Compound  Symmetry  Functional  Electron effective mass along the a axis [mₑ]  Effective electron mass in the c direction [mₑ]  Effective electron mass in the b direction [mₑ]
Sr2InGaTe5  Cmc21  r2SCAN+rVV10  0.19  0.49  1.2
Cs3Hg2Br7  Cmmm  r2SCAN+rVV10  0.23  0.29  0.35